Simulation summary

With r²SCAN, we obtain for a Be15Pd2Li(10-11) slab in R-3m, No. 166 an E_surf of 2.10 J/m2.

With r²SCAN, we obtain for ErMg2SeS2 in P-3m1 an E_f of -1.72 eV/atom.

With r²SCAN, we obtain for Co3Ca2SrN3 in Pmmm, No. 47 a largest site-resolved magnetic moment of 1.46 μ_B, a net magnetization of 0.00 T and a lowest energy among non-FM spin configurations, referenced to FM of -278 meV per magnetic atom.

With r2SCAN+U, we obtain for brannerite-type V2MgO6 in C2/m, No. 12 a bulk modulus B0 of 60 GPa.